Computed values

HSE06 run on NaNO (space group P-1) finished: theoretical E_gap = 3.84 eV
r²SCAN run on RaBaI2F2 (space group P4mm, tetragonal) (remark: without LO-TO splitting) finished: highest optical phonon frequency at Γ = 241 1/cm
optB86b-vdW run on SiP4S4 (space group P-4, tetragonal) finished: E_form = -0.18 eV per atom
r²SCAN run on CaCu4Sn2 (space group I4/mcm, tetragonal) finished: density = 7.08 g/cc, decomposition energy ΔE_d (compound minus competing phases) = 24 meV atom⁻¹, cohesive energy (E_coh) = 3.67 eV per atom, DOS at the Fermi level = 0.28 per eV per atom
vdW-DF3-opt2 run on CaZnF4 (space group I41/a) finished: density = 3.92 g/cc, decomposition energy ΔE_d (compound minus competing phases) = 6 meV atom⁻¹
r²SCAN run on BaNH (space group I4mm, tetragonal) finished: E_form = -0.74 eV per atom; vs experimental value: BaNH (Fm-3m): formation enthalpy = -225 kJ/mol (298 K)
HSE06 run on Na2Ti2O4(OH)2·H2O (space group P2) finished: theoretical minimum vertical gap between the valence and conduction bands = 4.25 eV
r²SCAN run on LaYPt2Si2 (space group P-6m2) finished: density = 8.91 g/cc, decomposition energy ΔE_d (compound minus competing phases) = 33 meV atom⁻¹, cohesive energy (E_coh) = 6.03 eV per atom, DOS at the Fermi level = 0.72 per eV per atom
LDA run on Cs2KLaCl6 (space group Fm-3m, cubic) finished: TD-DFT optical penetration depth δ_p at λ = 30.4 nm = 130.5 nm, TD-DFT optical penetration depth δ_p at λ = 58.4 nm = 12.0 nm, TD-DFT reflectivity R at λ = 30.4 nm = 0.38 %, TD-DFT reflectivity R at λ = 58.4 nm = 4.6 %, optical penetration depth at 30.4 nm divided by that at 58.4 nm = 10.9
r2SCAN+rVV10 run on BeSiF6 (space group R-3) finished: magnetization M = 0.00 μB/atom
r²SCAN run on Ba3Sc2O5Cl2 (space group I4/mmm, tetragonal) finished: E_form = -3.37 eV per atom
HSE06 run on AgI3 (space group C2) finished: theoretical E_gap = 1.46 eV
r²SCAN run on ScNb3H8 (space group Pm-3m) finished: magnetization M = 0.00 μB/atom
r²SCAN run on Cu3VTe3Se (space group R3m, rhombohedral) finished: theoretical E_gap = 0.65 eV
r²SCAN run on MoPt2-type WPt2 finished: magnetization M = 0.00 μB/atom
r2SCAN+rVV10 run on KNaHF (space group R3m) finished: E_form = -1.60 eV per atom